r2SCAN with HSE06 band edges predicts that interstitial Y in fergusonite YNbO4 [C2/c] (remark: further charges may be stable) has a unpaired electrons (charge +3) of 0.00, a unpaired electrons (charge +2) of 1, a unpaired electrons (charge +1) of 0.00, a unpaired electrons (charge 0) of 1, a unpaired electrons (charge -2) of 1 and a unpaired electrons (charge -3) of 0.00.